{"formula": "C12H16Cl2O2", "sg": "P21/c, no. 14", "xc": "r²SCAN+rVV10", "electron mass (at 2° from a) [m_e]": 4.7, "electron mass (along b) [m_e]": 9.0}